DFT results

Compound, Symmetry, Case, Functional, ΔE_sub [eV]
tetragonal Sc6ZrSe8, #139, "S at the Se position (6-fold site), 1 in every 16 substituted", optPBE-vdW, -0.90